Calculated properties

[r2SCAN] Sr3Ga2N4 (Pnna, #52): strongest infrared line = 398 cm-1, strongest infrared line's intensity = 1673 km/mol, total infrared intensity = 8262 km/mol, highest polar longitudinal frequency = 647 cm-1
[r²SCAN+rVV10 and r²SCAN] WSe2 (P-6m2, #187): strongest infrared line = 248 cm-1, strongest infrared line's intensity = 18.9 km/mol, total infrared intensity = 28.9 km/mol, highest polar longitudinal frequency = 310 cm-1
[r2SCAN] Hg3O2Cl2 (P2_1/c, #14): strongest infrared line = 531 cm-1, strongest infrared line's intensity = 509 km/mol, total infrared intensity = 2468 km/mol, highest polar longitudinal frequency = 565 cm-1
[r2SCAN] α-Sr3(PO4)2: strongest infrared line = 1005 cm-1, strongest infrared line's intensity = 3342 km/mol, total infrared intensity = 7939 km/mol, highest polar longitudinal frequency = 1154 cm-1